Simulation summary

Ca3Pt8Au [R3m] / r2SCAN / L*: 80 / a* (CIELAB colour): 1 / b* value: 3 / CIELAB chroma C*: 3
K4MgCl6 [R-3c] / r2SCAN+rVV10 / occupation n_3p per K atom: 6.0 / normalized first moment of the occupied K 3p projected density of states about the VBM: -11.07 eV / occupation n_3p per Cl atom: 5.8 / normalized first moment of the occupied Cl 3p projected density of states about the VBM: -0.88 eV